DFT results

compound; space group; case; functional; remark; highest spin moment of any atom [Bohr magnetons]
Cd2CuO8P2(001) surface; #2; 13.0 Å thick film; DFT-LDA; -; 0.000
zinc silicate phase II; -; Mo_Si, 1 in every 6 substituted; HSE06 hybrid DFT; doubtful: two programs disagree under PBEsol; 1.140
trirutile O6Ta2V; -; -; r²SCAN+rVV10; not the ground state; 2.208
OsHCl6; C2/m; -; r²SCAN+rVV10; -; 1.643